Calculated properties

[PET-OMat-S (machine-learned potential)] germanium (001) surface [P43212, #96], 7.2 Å film with H-terminated surfaces: excess energy per unit surface area vs. the bulk and free H2 molecules = 0.360 J m⁻²
[PET-OMAD-S (machine-learned potential)] TaNbC [P3m1]: stiffness matrix element C44 = 65.88 GPa